Formula, Symmetry, Case, Method, Result
Sr8LuHf7N16, C2/m, -, r²SCANh, formation energy -1.54 eV atom⁻¹
BaSBr, Immm, -, DFT-HSE06, theoretical min. direct gap 3.45 eV
LaAu3Sn2, P6/mmm, -, DFT-r2SCAN, theoretical bandgap energy 0.00 eV
(103) YWC2 surface, Pnma, -, DFT-r2SCAN, workfunction 3.36 eV
wurtzite zinc telluride, -, interstitial Fe atom, the study of a defect in DD-RSH-CAM (in r²SCAN+rVV10's lattice), depth of the defect donor level below the conduction band edge (DD-RSH-CAM functional) 0.16 eV; deepest defect level from the nearest band edge (DD-RSH-CAM) 1.25 eV
doubly ordered perovskite NaNdMnWO6, -, -, r²SCAN+U, modulus of elasticity in shear 58.2 GPa; Young's modulus of elasticity 152 GPa
LiTiO(AsO4), Pnma, -, r²SCAN+rVV10, compression modulus 107 GPa
(001) Sc3Mg4Al surface, Immm, -, DFT-r2SCAN, surface energy per unit area 0.92 J m⁻²
Nb3Sb, I-42m, -, DFT-r2SCAN, modulus of elasticity in shear 50 GPa; Young's modulus of elasticity 138 GPa
K2Y2B2TeO10, P2_1/c, -, DFT-r2SCAN, atomic volume 12.7 Å^3/atom
(0001) SbAsTeSe2 surface, R3m, -, r²SCAN+rVV10, surface energy per unit area 0.19 J m⁻²
(001) Fe2Ga3 surface, I4/mmm, -, DFT-r2SCAN, workfunction 3.97 eV
LaAgSi2, Cmcm, -, DFT-r2SCAN, atomic volume 20.9 Å^3/atom
LaMg2Pd, Cmcm, -, DFT-r2SCAN, formation energy -0.54 eV atom⁻¹
HgIn4Te3, P2/c, -, r²SCAN+rVV10, elongation of the equilibrium morphology 1.07; particle flatness (Wulff model) 1.05; percentage of total facet area from the dominant form in the equilibrium morphology 43 %; mean specific surface energy of the Wulff polyhedron 0.38 J m⁻²; E_f of a 5 nm nanoparticle -0.200 eV atom⁻¹; sphericity of the Wulff shape 0.89
LiHgPS4, I-4, -, optB86b-vdW, formation energy -0.49 eV atom⁻¹